Computed values

| Formula | Space group | System | Theory | Remark | Result |
|---|---|---|---|---|---|
| 4H-silicon carbide | - | B_Si-O_C, 4H polytype, charge +1, on the Si site with 4 C at 1.88 to 1.89 Å and the C site with 4 Si at 1.88 to 1.90 Å, atom: B with 3 C at 1.63 Å, part of the defect | r2SCAN ΔSCF | such values missed their lab check, which had only other elements | B 1s XPS chemical shift vs. B on the Si site (q = -1) 1.30 eV; B 1s BE shift due to initial-state effects, relative to the B-on-Si defect at q = -1 1.19 eV; final-state contribution to the B 1s core-level shift relative to B on the Si site in charge state -1 0.11 eV |
| dried amorphous SiO₂ substrate with exposed, strained silicon sites and 1.4 × 10¹⁴ free OH groups per cm² | - | B atom (bonded to 3 Cl, and to O of the surface) of intact adsorbed BCl3, 0.69 nm⁻² coverage | PBEsol ΔSCF on r2SCAN+rVV10 geometries | not checked against measurements; one small patch, and a learned potential made the glass; the surface is metastable, as it has a lower form; at best metastable, as a reacted form is lower | B 1s core-level shift with respect to B bound to 3 Cl atoms in gaseous BCl₃ -1.09 eV |
| Si2N2O | Cmc21 | B on Si's site next to a vacancy of O, charge +1, atom: B with 3 N at 1.47 to 1.48 Å, part of the defect | r2SCAN ΔSCF | such values missed their lab check, which had only other elements | B 1s XPS chemical shift vs. B on the Si site (q = -1) 0.76 eV; B 1s BE shift due to initial-state effects, relative to the B-on-Si defect at q = -1 0.91 eV; final-state contribution to the B 1s core-level shift relative to B on the Si site in charge state -1 -0.15 eV |
| BN | F-43m | C on N's site next to a vacancy of N, charge 0, atom: B with 1 C at 1.51 Å and 2 N at 1.52 Å, 1.5 Å from the defect | PBEsol ΔSCF on r2SCAN geometries | such values missed their lab check, which had only other elements | B 1s BE shift vs. pristine crystal -1.32 eV |
| Ru(0001) with one hcp-bound O atom per four top-layer Ru atoms (2×2 periodicity) | - | B atom (bonded to 3 Cl, and to Ru of the surface) of intact adsorbed BCl3, 0.99 nm⁻² coverage | PBEsol ΔSCF on r2SCAN+rVV10 geometries | not checked against measurements; at best metastable, as a reacted form is lower | ΔEB(B 1s) relative to B bound to 3 Cl in BCl₃(g), with the adsorbate-free work function φ added to the Fermi-referenced EB -3.50 eV |
| Si(100)-(2×1), with one OH and one H on each dimer, and every OH on the same side of the row | - | B atom (bonded to 3 H, and to O of the surface) of intact adsorbed BH3, coverage 0.85 per nm² | PBEsol ΔSCF on r2SCAN+rVV10 geometries | not checked against measurements | B 1s core-level shift with respect to B bound to 3 H atoms in gaseous BH₃ -4.56 eV |
| bare (0001) surface of α-Al₂O₃ | - | B atom (bonded to 3 Cl, and to O of the surface) of intact adsorbed BCl3, 0.73 nm⁻² coverage | PBEsol ΔSCF on r2SCAN+rVV10 geometries | not checked against measurements; at best metastable, as a reacted form is lower; a bond of the surface opens | B 1s core-level shift with respect to B bound to 3 Cl atoms in gaseous BCl₃ -0.81 eV |
| β-Si₃N₄(0001) surface with 6.0 NH₂ and 6.0 NH groups per nm² | - | B atom (bonded to 3 Cl, and to N of the surface) of intact adsorbed BCl3, 0.67 nm⁻² coverage | HSE06 ΔSCF on r2SCAN+rVV10 geometries | not checked against measurements | B 1s core-level shift with respect to B bound to 3 Cl atoms in gaseous BCl₃ -3.52 eV |